First-principles data

DFT (r2SCAN) run on low-density amorphous InGaZnO4 (4.75 g/cm³), O atom (bonded to 2 In, 1 Ga and 1 Zn; to 2 In and 1 Zn without the defect; 3.03 Å from the defect) at interstitial H (charge -1; as a hydroxyl; nearest metals Zn at 2.4 Å, In at 2.7 Å, Ga at 3.0 Å, Zn at 3.4 Å and Zn at 4.0 Å) (remark: not checked against measurements; a learned potential made the glass; metals trap two of the electrons, and in HSE06 such forms are almost never as stable as charge +1; includes a lasting rearrangement of the glass; without the cell's charged background, about 0.2 eV higher per unit of positive charge; with the core hole its sign may differ) finished: initial-state O 1s core-level binding energy shift relative to the O average in the defect-free film = -0.41 eV, change in the atom's initial-state O 1s binding energy on introducing the defect = -0.44 eV
DFT (r2SCAN) run on a-In-Ga-O (cation ratio In:Ga = 1:5), O atom (bonded to 1 In and 2 Ga; 2.81 Å from the defect) at an O vacancy holding one H (charge +1; as H on metal; the missing O was bonded to 3 Ga; nearest metals Ga at 1.9 Å, Ga at 2.1 Å, Ga at 2.3 Å, In at 3.0 Å and Ga at 3.4 Å) (remark: not checked against measurements; a learned potential made the glass; without the cell's charged background, about 0.2 eV higher per unit of positive charge; with the core hole its sign may differ) finished: initial-state O 1s core-level binding energy shift relative to the O average in the defect-free film = -0.34 eV, change in the atom's initial-state O 1s binding energy on introducing the defect = 0.24 eV
DFT (r2SCAN) run on amorphous In-Ga-Zn oxide (In:Ga:Zn = 2:1:1), O atom (bonded to 1 In, 1 Ga and 1 Zn; 3.63 Å from the defect) at an O vacancy (charge +2; the missing O was bonded to 1 In, 1 Ga and 1 Zn; nearest metals Ga at 2.1 Å, Zn at 2.1 Å, In at 2.3 Å, In at 3.7 Å and In at 3.8 Å) (remark: not checked against measurements; a learned potential made the glass; without the cell's charged background, about 0.2 eV higher per unit of positive charge; with the core hole its sign may differ) finished: initial-state O 1s core-level binding energy shift relative to the O average in the defect-free film = -0.09 eV, change in the atom's initial-state O 1s binding energy on introducing the defect = 0.19 eV